* crystalline Ru3Zr gate on a-HfO2, interfacial oxygen 2 nm⁻²: r²SCAN (remark: a learned potential made the glass; this method failed its lab check) Φm,eff 4.208 eV
* crystalline NbZr gate on a-ZrO2: r²SCAN (remark: a learned potential made the glass; this method failed its lab check) Φm,eff 3.554 eV
* crystalline MoRe on amorphous HfO2 with 2 O/nm² between them: r²SCAN (remark: a learned potential made the glass; this method failed its lab check) Φm,eff 4.500 eV
* largely disordered Ca3Ru gate on a-HfO2, interfacial oxygen 4.5 nm⁻²: r²SCAN (remark: a learned potential made the glass; this method failed its lab check) Φm,eff 3.458 eV